crystal  symmetry  case  functional  remark  result
In1 N3 Sc2  P4/mmm, tetragonal  substitutional S impurity at the N site (S_N) (next to 1 In and 5 Sc), 1 in 24  DFT-r2SCAN  -  substitutional energy 1.3 eV
Ba2 La1 O6 Ta1  C2/m, monoclinic  substitutional Sc impurity at the Ta site (Sc_Ta), 1 in 4  PET-OMat-S (machine-learned potential)  -  substitutional energy 3.9 eV
Sn2 Ta5 V1  P-4m2, tetragonal  substitutional Nb impurity at the vanadium site (Nb_V), 1 in 4  HSE12s  -  density of states within about 0.4 eV of the Fermi energy 0.796 states/eV per atom
As5 Ga6 Sb1  P31m, trigonal  substitutional Cd impurity at the Ga site (Cd_Ga) (site 2 of 3), 1 in 18  DFT-r2SCAN  doubtful  substitutional energy 0.9 eV
Cd4 Mg3 Se2 Te5  P1, triclinic  -  MN12-SX  -  calculated largest energy gap near the Fermi level 2.029 eV; calculated energy separation between the highest filled and lowest empty states 2.029 eV
Al3 Co1(100)  P42/mnm, tetragonal  15.5 Å film  DFT-r2SCAN  -  γ_surf 2.1 J m⁻²
Nb2 Ti1  I4/mmm, tetragonal  -  DFT-PBEsol  -  volume per atom 17 Å^3/atom
Pd3Cu  Pm-3m  (311) surface, 11.5 Å film  DFT-r2SCAN  -  calculated band-gap energy 0.0 eV